Compound & System & Method & Remark & Result \\
\hline
the reaction Ru(C6H6)* → Ru(cyclo[CCHCHCHCHCH])* + H* on Ru(10-15) & - & RPBE//rev-vdW-DF2 & the barrier may be too low, as DFT didn't follow the whole path & activation barrier from the adsorbed reactant 1.18 eV \\
the reaction MoCp(CO)2(NO)* → Mo(cyclo[CCHCHCHCH])(CO)2(NO)* + H* on Mo(110) precovered with 4.6 H per nm² & 1.75 nm² cell & optB88-vdW//rev-vdW-DF2 & the same calculation in rev-vdW-DF2 missed its lab check on clean surfaces' barriers; the barrier may be too high, as the path starts above the reactants' lowest state & activation barrier from the adsorbed reactant 1.53 eV; energy of the transition state relative to the gas-phase reactant -4.36 eV; energy of the transition state less that on the clean surface, both relative to the gas -0.44 eV \\